First-principles data

formula  system  method  remark  result
W (110), bare  reaction Si(nBu)(OH)3 → Si(nBu)(OH)2* + OH* (Si(nBu)(OH)3 = butyltrihydroxysilane), in-plane cell area 1.13 nm²  r²SCAN+rVV10  this method missed its lab check on barriers  apparent activation energy relative to the separated reactants -2.02 eV
Ru (0001), bare  reaction [C5H14NSi]* + Ru(EtCp)2 → EtCp* + [C5H14NSi]Ru(EtCp)* (Ru(EtCp)2 = bis(ethylcyclopentadienyl)ruthenium) at a full inhibitor layer of (dimethylamino)trimethylsilane (bound by SiMe3(NMe2) → SiC5H14N* + ½ H2; 1.9 per nm²), in-plane cell area 1.57 nm²  rev-vdW-DF2//r²SCAN+rVV10  not checked against measurements; from a constrained structure, not a true saddle  apparent activation energy relative to the separated reactants 4.56 eV; reaction barrier from the adsorbed state 5.12 eV
pristine TiN(100)  reaction [C5H4N]* + Ru(dmbd)(CO)3 → [C5H4N]Ru(dmbd)(CO)2* + CO (Ru(dmbd)(CO)3 = tricarbonyl(2,3-dimethylbutadiene)ruthenium) at a full inhibitor layer of pyridine (bound by pyridine → C5H4N* + ½ H2; 4.5 per nm²), less one molecule per cell,, in-plane cell area 1.78 nm²  optB88-vdW//r²SCAN+rVV10  not checked against measurements; from a constrained structure, not a true saddle  apparent activation energy relative to the separated reactants 3.49 eV
SiO₂(101) surface (α-cristobalite) bearing 4.9 OH/nm² as single silanols  reaction Hf-O-H* + ZrCl4 → Hf-O-ZrCl3* + HCl (next cycle's ligand exchange; following O-H* + HfCl4 → O-HfCl3* + HCl and then O-HfCl3* + H2O → O-HfCl2(OH)* + HCl and then O-HfCl2(OH)* + H2O → O-HfCl(OH)2* + HCl and then O-HfCl(OH)2* + H2O → O-Hf(OH)3* + HCl; the grafted Hf is bonded to one O and one OH of the surface), in-plane supercell area 1.63 nm²  HSE06-D3(BJ)//r²SCAN+rVV10  r2SCAN+rVV10 missed its lab check on barriers; a lower path may exist  TS energy vs. separated reactants -0.79 eV; reverse reaction barrier relative to the adsorbed product state 0.03 eV
non-crystalline Si₃N₄ with 4.3 surface NH₂ and 4.3 surface NH per square nanometer  reaction Mo(CO)6 → MoC6O6(NH2)* (in which the surface's Si-N bond parts, with what it took from the surface in brackets) at a full inhibitor layer of HCOOH (bound by HCOOH + NH2* → CHO2* + NH3; 4.3 per nm²), in-plane cell area 1.16 nm²  optB88-vdW//r²SCAN+rVV10  not checked against measurements; its edge-sharing tetrahedra may be unusually reactive; one patch of a glass that a learned potential made; the slab has a lower form  apparent activation energy relative to the separated reactants 0.75 eV; reaction barrier from the adsorbed state 1.46 eV; shift of the transition-state energy by the inhibitor, inhibited less uninhibited surface, each at its best site -0.15 eV; reaction energy before product desorption, relative to the separated reactants -0.75 eV
Cu (111), bare  reaction [C6H6N]* + TaCl5 → Cl* + [C6H6N]TaCl4 at a full inhibitor layer of aniline (bound by aniline → C6H6N* + ½ H2; 5.4 per nm²), in-plane cell area 1.48 nm²  r²SCAN+rVV10  not checked against measurements; a lower path may exist; an inhibitor lifts off the surface, over an unknown barrier; the top may be a constrained point on the way into the layer  apparent activation energy relative to the separated reactants 6.01 eV
a-HfO₂ (6.7 OH/nm²)  reaction O-[C6H11]* + MoCl5 → O-MoCl4* + [C6H11]Cl at a full inhibitor layer of 3-hexyne (bound by hexyne + H* → C6H11*; 2.5 per nm²), in-plane cell area 1.19 nm²  rev-vdW-DF2//r²SCAN+rVV10  not checked against measurements; an unconfirmed saddle; one patch of a glass that a learned potential made  apparent activation energy relative to the separated reactants 0.65 eV
Cu₂O(100) with bridging OH at an areal density of 5.6/nm², standing in for copper's native oxide  reaction O-H* + MoCl5 → O-MoCl4* + HCl at a full inhibitor layer of aniline (bound by aniline + OH* → C6H6N* + H2O; 4.2 per nm²), less one molecule per cell,, in-plane cell area 1.43 nm²  optB88-vdW//r²SCAN+rVV10  not checked against measurements; an unconfirmed saddle  apparent activation energy relative to the separated reactants -0.50 eV; shift of the transition-state energy by the inhibitor, inhibited less uninhibited surface, each at its best site 1.23 eV